Pb3SnSeTe3 [No. 123], ε_biax = +2% in the (001) plane
functional: optB88-vdW
remark: without LO-TO splitting
highest zone-center phonon frequency: 114 cm⁻¹